crystal & case & theory & remark & μ_Sc (Hirshfeld) [μB] & net magnetic moment (spin) [μB] \\
\hline
Sc/1T-HfSe₂ monolayer with one upper-face Se monovacancy (one Sc atom, no substrate) & where the adatom comes to rest after approaching the upper face & r2SCAN+rVV10 & the spin state depends on the k-mesh & 0.56 & 1 \\